First-principles data

Calculations on Ti2NbNi3Cu3Al3 (space group Imm2, no. 44) with r2SCAN meta-GGA yield an enthalpy of formation of -0.45 eV/atom. Calculations on a (10-10)-oriented surface of barium oxide BaO (space group P6_3/mmc, no. 194) (7.8 Å slab) with DFT (PBEsol) yield an ionization potential (IP) of 2.85 eV. In experiments on BaO (Fm-3m), the ionisation energy is 5 eV (photoemission threshold).